Computed values

(001)-oriented Ge$_{2}$Pd$_{3}$Pt surface (No. 15), 7.6 Å film
functional: HSEsol
remark: doubtful
work function: 4.65 eV

IrMgZn, slab cut parallel to the (110) plane, about 9 Å thick, with Cd for the outermost Mg
functional: HISS+SOC
work function: 4.59 eV

(100)-oriented EuIn$_{4}$ surface (No. 12), 11.1 Å film
functional: PBEsol
work function: 4.02 eV

V4Al5 (I4/mmm), (001) surface, 7.1 Å film
functional: rev-vdW-DF2
work function: 4.58 eV

(101)-oriented GaRhSr surface (No. 129), 7.5 Å film
functional: r2SCAN
work function: 3.57 eV

AlAs$_{2}$Zr$_{6}$, slab cut parallel to the (10$\bar{1}$0) plane, about 13 Å thick (on the ordered crystal's own axes)
functional: optB88-vdW
work function: 3.75 eV

Ta6Co7 (R-3m), (10-11) surface, 4.1 Å film
functional: PBEsol
work function: 4.21 eV

Au5Ag4 (I4/mmm), (100) surface, 4.3 Å film
functional: r2SCAN
remark: doubtful
work function: 4.87 eV

Ag$_{6}$Al, slab cut parallel to the (101) plane, about 9 Å thick ({771} on the underlying cubic axes), with Au for the outermost Ag
functional: GAM
work function: 4.20 eV

(001)-oriented P$_{4}$W surface (No. 15), 8.1 Å film
functional: HSE06
work function: 4.93 eV

(110)-oriented CdHg$_{2}$Te$_{3}$ surface (No. 22), 4.5 Å film
functional: PBEsol
work function: 4.51 eV

ZrAg5 (P4/mmm), (110) surface, 4.1 Å film
functional: HISS
work function: 3.91 eV

(010)-oriented CoCu$_{2}$Sc$_{3}$ surface (No. 65), 6.7 Å film
functional: PBEsol
work function: 3.61 eV

PdSbF6 (Fm-3m), (001) surface, 8.3 Å film
functional: PBEsol
work function: 6.68 eV

(001)-oriented Rh$_{2}$Ta surface (No. 141), 12.0 Å film
functional: PBEsol
work function: 4.84 eV

Mg3Y3AuCu2 (P-62m), (10-10) surface, 6.4 Å film
functional: v2-sregTM
work function: 3.08 eV

(101)-oriented AsFLaRh surface (No. 129), 10.9 Å film
functional: HSE06
work function: 2.67 eV

(001)-oriented IrN$_{2}$Sr$_{2}$ surface (No. 139), 12.4 Å film
functional: HSEsol
work function: 1.45 eV

(100)-oriented Ga$_{4}$LaTi$_{2}$ surface (No. 139), 6.8 Å film
functional: HISS
work function: 4.44 eV

(001)-oriented Co$_{5}$Ni$_{2}$ surface (No. 12), 5.4 Å film
functional: HSE06
work function: 4.29 eV

Y2IrSi2 (P4/mbm), (100) surface, 9.7 Å film
functional: optB88-vdW
work function: 3.14 eV

(11$\bar{2}$0)-oriented CoFeSb$_{2}$Ti$_{2}$ surface (No. 160), 8.2 Å film
functional: PBEsol
work function: 4.25 eV

Pt2Cu5 (C2/c), (001) surface, 13.6 Å film
functional: PBEsol
work function: 4.80 eV

(101)-oriented Cu$_{4}$Pd$_{5}$ surface (No. 139), 13.4 Å film
functional: HSE03
work function: 4.88 eV